Calculated properties

## Ca$_5$Au$_2$Sb$_5$ in C2/m
r²SCAN+rVV10 results
principal EFG component V$_{zz}$ at the Au site: 34.3 ×10²¹ V/m²
quadrupole asymmetry parameter for gold: 0.05
Au NQCC (absolute value): 453 MHz
max. NQR freq. (Au): 227 MHz

## Y2Au2Sn in P4/mbm
r²SCAN results
principal EFG component V$_{zz}$ at the Au site: -13.0 ×10²¹ V/m²
quadrupole asymmetry parameter for gold: 0.45
Au NQCC (absolute value): 172 MHz
max. NQR freq. (Au): 89.0 MHz

## Mg$_2$PtZn in I-4m2
r²SCAN results
principal EFG component V$_{zz}$ at the Pt site: -13.4 ×10²¹ V/m²
quadrupole asymmetry parameter for platinum: 0.00

## Ag$_5$Au$_2$Te$_4$ in C2/m
r²SCAN+rVV10 results
principal EFG component V$_{zz}$ at the Au site: 26.6 ×10²¹ V/m²
quadrupole asymmetry parameter for gold: 0.08
Au NQCC (absolute value): 352 MHz
max. NQR freq. (Au): 176 MHz

## AuSb$_3$Se$_3$ in P2$_1$/m
r²SCAN+rVV10 results
principal EFG component V$_{zz}$ at the Au site: -10.1 ×10²¹ V/m²
quadrupole asymmetry parameter for gold: 0.47
Au NQCC (absolute value): 133 MHz
max. NQR freq. (Au): 69.2 MHz

## Fe$_6$Ni$_5$Pt in Cmmm
r²SCAN results
principal EFG component V$_{zz}$ at the Pt site: 2.40 ×10²¹ V/m²
quadrupole asymmetry parameter for platinum: 0.16

## K$_3$IrF$_6$ in P2$_1$/c
r²SCAN results
principal EFG component V$_{zz}$ at the Ir site: 1.58 ×10²¹ V/m²
quadrupole asymmetry parameter for iridium: 0.63
Ir NQCC (absolute value): 31.1 MHz
max. NQR freq. (Ir): 16.6 MHz

## arsenopyrite-type OsAsS
r²SCAN results
principal EFG component V$_{zz}$ at the Os site: -16.6 ×10²¹ V/m²
quadrupole asymmetry parameter for osmium: 0.08
Os NQCC (absolute value): 346 MHz
max. NQR freq. (Os): 173 MHz